Simulation summary

crystal, symmetry, system, theory, remark, result
Al₈Mo₃, #12, "Al vacancy defect paired with an interstitial O atom, vacant Al 4i site, closest neighbor Mo (2.55 Å), cell angle β = 101°", r2SCAN meta-GGA, not checked against measurements, "relative formation energy of O (most stable site = 0) under extreme Al-rich conditions, at which a native defect forms at no energy cost 3.48 eV; relative formation energy of O (most stable site = 0) under extreme Mo-rich conditions, at which a native defect forms at no energy cost 0.93 eV; relative formation energy of O (most stable site = 0) at chemical potentials midway between the two limits 1.58 eV"
gaseous Hf(NMe2)3(OSiH3), -, name: tris(dimethylamido)(siloxo)hafnium, ωB97M-V without VV10//ωB97X-D3(BJ), -, net dipole moment 1.64 D
fluorinated (001)-oriented m-HfO₂ slab with 7.6 bridge-bonded F atoms per nm², -, "N atom (bonded to 2 C and Si, and to Hf of the surface) of intact adsorbed SiMe3(NMe2), areal coverage of 0.95 per square nanometer", HSE06 ΔSCF on r²SCAN+rVV10 geometries, "its lab check passed, but had no case like this; one of several forms of this termination; the surface is metastable, as it has a lower form", "N 1s binding energy (referenced to the vacuum level of the adsorbate-free surface, calibrated to one measured line) 404.75 eV"
cubic Y2O3, Ia-3, "Si on Y's site, charge +2, spin 1/2, on the Y site with 6 O at a mean 2.28 Å, about C1 symmetry, nucleus: O with 1 Si at 1.68 Å and 3 Y at 2.53 to 2.79 Å, 2.92 Å from the atom with the most spin", HSE06 hybrid DFT, -, local p-channel spin population (PAW-sphere projection) 0.024 electrons
one Sb_Si substitutional defect at 2.7 Å depth under the h-MoSi₂(101̄1) surface with Si termination, -, -, BEEF-vdW on rescaled rev-vdW-DF2 geometries, the same calculation in rev-vdW-DF2 missed its lab check on pure metals, "ΔE_sub (Sb from SbH₃(g) − 3/2 H₂(g), Si to Si(s)) 0.64 eV; ΔE_seg (this site minus the equivalent site at 4.5 Å depth) -0.24 eV"
bare TiN(100), -, "reaction H2S → SH* + H* (dissociative adsorption), 1.16 nm² cell", r²SCAN+rVV10, not checked against measurements; its electronic state is in doubt, reactant adsorption energy (negative if bound) -0.57 eV; E_rxn (product vs. separated reactants) -0.82 eV
GeO₂/Ge(001), -, O atom (bonded to 2 Ge at 1.74 to 1.78 Å with an angle of 140°; 3.7 Å from the defect's centre; 1.8 Å into the amorphous GeO2 from the interface) at a Ge dangling bond (backed by three Ge) (charge 0; spin moment 1 μB; 0.8 Å into the Ge from the interface) in a stack, HSE06 ΔSCF, atoms' shifts narrowly missed their lab check; one small model of the interface; the mean of any spin-split line, XPS binding-energy shift of O 1s from the same atom's defect-free value -0.03 eV
Rh, #225, vacancy paired with an interstitial N atom, LAK + defect scattering theory, -, specific residual resistivity (dilute limit) 4.65 μΩ cm per at.%
alpha-Al₂O₃, -, "substitutional Y impurity at the Al site paired with a substitutional C impurity at the O site, charge +3, spin 1/2, about C1 symmetry, nucleus: Al with 5 O at 1.83 to 1.99 Å and 1 C at 2.19 Å, 2.19 Å from the atom with the most spin", PBEsol on HSE06 geometries, the isotropic part lacks core polarization, a_iso(²⁷Al) 13.1 MHz; ²⁷Al dipolar hyperfine coupling b (A_∥ = a_iso + 2b) 4.78 MHz
SiH3SiHSiH3 adsorbed on Si-terminated MnP-type RhSi(011) (axes b < a < c) precovered with 4.4 CH2CHCH2 per nm², -, supercell area of 1.58 nm², rev-vdW-DF2, "this method missed its lab check on clean surfaces; the layer rearranges into a higher form than its reference, and a lower one may exist; a pose with a barely broken bond is lower; an adsorbed state may be short-lived", formation energy relative to SiH₄(g) and H₂(g) -0.31 eV
excess Co atom dissolved in OSG (SiCOH) with 1 methyl : 3 Si, -, "charge state q = 0, arithmetic mean over cells", PBEsol on r²SCAN geometries, not checked against measurements; the glass is a bond-switching model; an electronic state is unsure, activation barrier for moving 10 Å from the ground-state site 0.99 eV
gaseous InMe3(OMe2), -, name: (dimethyl ether)trimethylindium, G0W0@ωB97X-D3(BJ)//ωB97X-D3(BJ), -, "electron binding energy of occupied level 1, numbered downward from the highest with degenerate levels taken together 8.7 eV"